According to HSE, C interstitial near the 4H-SiC(11$\bar{2}$0)/nitrided SiO$_2$ interface (interface 2, site 7.3 Å inside 4H-SiC, bonding (1C, 2Si) at +2 and (1C, 3Si) at -2) (remark: one site in one model) has a net magnetic moment (spin only) in charge state -2 of 0.00 μ_B, a nearest-neighbor distance of the C atom, to C, charge state -2 of 1.467 angstrom and an atomic charge of C in the intrinsic atomic orbital basis, charge state -2 of -0.98 e.

According to HSE, an As vacancy with added H near the interface of pseudomorphic In0.5Ga0.5As on InP(001) (0.8 Å into the In0.5Ga0.5As from interface 1) (remark: one site in one model) has a net magnetic moment (spin only) in charge state +1 of 1 μ_B, a shortest bond distance from the H atom, to a neighbouring Ga, charge state +1 of 1.601 angstrom, an atomic charge of H in the intrinsic atomic orbital basis, charge state +1 of -0.13 e and a largest atomic Hirshfeld spin population, on In, charge state +1 of 0.23 μ_B.

According to HSE, the Ga_Si defect near the interface of Si$_3$N$_4$ with the polar faces of GaN (2.8 Å into the amorphous Si3N4 from interface 2, the N face, (000-1), of GaN against Si3N4, at a site bonded to 4 N) (remark: one site in one model) has a net magnetic moment (spin only) in charge state -1 of 0.00 μ_B, a shortest bond distance from the Ga atom, to a neighbouring N, charge state -1 of 1.875 angstrom and an atomic charge of Ga in the intrinsic atomic orbital basis, charge state -1 of 0.85 e.

At the HSE level, a Si vacancy near the interface of a HfO$_2$/SiO$_2$ stack on Si(001) (in Si, 1.7 Å from interface 1 (upper Si(001) face in contact with SiO$_2$), site coordinated by 4 Si) (remark: one site in one model) shows a net magnetic moment (spin only) in charge state -1 of 1 μ_B, a minimum Si–Si distance across the vacancy (q = -1) of 3.28 angstrom and a largest atomic Hirshfeld spin population, on Si, charge state -1 of 0.25 μ_B.